[r2SCAN+rVV10] ZrTiSn₃Se₁₀ (Cm) (remark: doubtful: it includes the strain energy of another functional's geometry): energy relative to the composition-weighted average of Zr₂Sn₃Se₁₀ and Ti₂Sn₃Se₁₀ in their C2/m forms = 1.225 meV per atom
[MACE-MPA-0 (machine-learned potential)] α-Fe (110) surface, 22.0 Å thick: surface energy γ = 2.33 J/m² [experimental value: Fe (Im-3m): mean surface energy = 2.1 J/m² (generally measured just below the melting point)]
[PBE] hexagonal diamond Sn (0001) surface, 7.7-Å-thick slab passivated with hydrogen (remark: doubtful: the gap is so narrow that the bands may be crossed or inverted): theoretical smallest valence-to-conduction band gap at the same k-point = 0.085 eV [experimental value: bulk Sn (α (gray tin), Fd-3m): band gap = 0.0 eV (zero-gap)]
[PBE] ordered Ga₀.₅Al₀.₅As (P3m1), neutral Al-site vacancy (site 1 of 2), 32-atom simulation cell, +2.4% equibiaxial strain parallel to (0001): mean outward NN displacement Δr around the defect = 0.000 Å, largest atomic shift in the host crystal = 0.128 Å
[optB86b-vdW] BiSb5Te9 (P1), neutral Sb-on-Te antisite (site 9 of 9), 30-atom cell, from the pure elements (remark: doubtful: it includes the strain energy of another functional's geometry): E_f = 0.78 eV
[PBEsol] NaBaSrO6Cl (F-43m) (remark: doubtful): average ε_∞ = 3.856
[r2SCAN] NaBi (P4/mmm), (110) surface, 7.2 Å film: vacuum work function = 3.80 eV
[GFN1-xTB (tight binding)] SnGe5Si2 (P3m1): DOS near E_F (about ±0.4 eV) = 0.098 states/eV per atom
[r2SCAN] Mg₅ZnO₆ (010) surface (Cmmm), 6.3 Å thick: average nearest-neighbour interatomic distance = 2.091 Å, extent of the slab's atomic coordinates along the surface normal = 4.355 Å, shortest interatomic contact = 2.078 Å
[LDA] ordered ZnSe₀.₅Te₀.₅ (R3m): theoretical smallest valence-to-conduction band gap at the same k-point = 0.568 eV [experimental value: ZnSe0.5Te0.5 (alloy, F-43m): band gap = 2.3 eV]
[r2SCAN+rVV10] WN (P63mc), neutral N vacancy, 36-atom cell: DOS near E_F (about ±0.4 eV) = 0.649 states/eV per atom
[RPBE] Ge₇C (P-43m), neutral C self-interstitial, cell size N_atoms = 32: DOS near E_F (about ±0.4 eV) = 0.208 states/eV per atom
[PBEsol+D3(BJ)] Sb₂Te₃ (R-3m), sheet, layer count 1: heat of formation = 0.03 eV atom⁻¹
[PBE] Hg₃S₂Se (100) surface (I-4m2), 6.3 Å thick: ionization potential = 5.35 eV
[PBE] AgCuIn₄ (100) surface (I422), 13.8 Å thick: DOS near E_F (about ±0.2 eV) = 0.453 states/eV per atom
[PBEsol] GeSi2N4 (I-42d): cell parameter a = 6.543 Å, c = 6.635 Å, theoretical density = 4.322 g/cm^3, average nearest-neighbour interatomic distance = 1.759 Å, average distance between Si and its 4 nearest neighbours = 1.746 Å